K2TaNbO6 [P4/mmm] / RPA@r2SCAN / energy relative to the Cm phase: 7.91 meV per atom
CuZr [R-3m] / DFT (LDA) (remark: doubtful: it includes the strain energy of another functional's geometry) / energy relative to the Cm phase: 336.4 meV per atom
Au2SnBi [Pmmn, No. 59] / PET-OMat-S (machine-learned potential) / energy relative to the Cm phase: -12.26 meV per atom